First-principles data

Crystal  Case  Theory  Remark  Core-level Al 2p binding-energy shift (relative to the perfect crystal) [eV]
corundum (alumina)  C dopant on an O site (CO), charge -2, atom: Al with 3 O at 1.79 to 1.85 Å and 1 C at 1.98 Å, part of the defect  PBEsol ΔSCF on r²SCAN geometries  such values missed their lab check, which had only other elements  -1.43